First-principles data

Formula, Space group, Method, Result
trigonal AsTeAt, "P3m1, #156", r2SCAN + spin-orbit coupling, magnitude of the valence-band spin splitting 130 meV; CB spin splitting 400 meV; linear spin-splitting coefficient of the conduction band 4.0 eV Å
Fe4Ni3, P-1, r²SCAN, ⟨q_Bader⟩(Fe) 0.26 e; ⟨q_Bader⟩(Ni) -0.34 e
rhombohedral MnFe3Sn2(PO4)6, "R3, #146", r2SCAN+U, distance to the convex hull 88 meV atom⁻¹; theoretical density 3.86 g/cm³; spin-orbit-corrected formation energy per atom -2.179 eV per atom
SrNiRuP2, I-4m2, r²SCAN, B_0 87 GPa
rhombohedral TmH2Br, "R-3m, #166", r2SCAN+rVV10, number of electrons in occupied 5d states per Tm atom 2.0; number of electrons in occupied 1s states per H atom 1.2; occupied H 1s band centre relative to the VBM -4.32 eV; number of electrons in occupied 4p states per Br atom 5.3; occupied Br 4p band centre relative to the VBM -3.76 eV
MoNi3Pt3, P63/m, r²SCAN, ⟨q_Bader⟩(Mo) 1.02 e; ⟨q_Bader⟩(Ni) 0.06 e; ⟨q_Bader⟩(Pt) -0.40 e
Fr2(HF2)F2, P4/mmm, HSE06, computed band gap E_g 4.30 eV
hexagonal AcZn3N3, "P63/m, #176", r²SCAN, energy offset between the first and second valence bands 0.85 eV
orthorhombic MgRh6Al5, "Immm, #71", r²SCAN, Fermi-level DOS projected onto Rh 4d orbitals (per eV per Rh atom) 0.16; Fermi-level DOS projected onto Al 3p orbitals (per eV per Al atom) 0.088
orthorhombic technetium(IV) chloride, "Pbca, #61", r2SCAN+rVV10, largest spin magnetic moment in an atom-centered sphere 1.85 μB; ΔE (lowest non-altermagnetic order minus lowest altermagnetic order) -1.0 meV per magnetic atom
Fe6CoPt, P4/mmm, r²SCAN, magnetization M 2.40 Bohr magnetons per atom
orthorhombic PdPt2Cu, "Imma, #74", r²SCAN, d_NN(Pd–Pt) 2.71 Å; d_NN(Pt–Cu) 2.71 Å
CuSnVS4, Imma, r²SCAN, copper electric field gradient (V_zz) -0.59 ×10²¹ V/m²; EFG asymmetry parameter η at the Cu site 0.97; magnitude of the Cu quadrupole coupling constant 3.12 MHz; highest NQR transition frequency for Cu 1.79 MHz; tin electric field gradient (V_zz) -1.26 ×10²¹ V/m²; EFG asymmetry parameter η at the Sn site 0.27
C18H32N4O4, P-1, HSE06, computed band gap E_g 5.98 eV
K4I2O9, P63/mmc, HSE06, computed band gap E_g 4.02 eV
tetragonal Pd9Zn2Sb, "P4/mmm, #123", r²SCAN, V/N 15.1 Å3/atom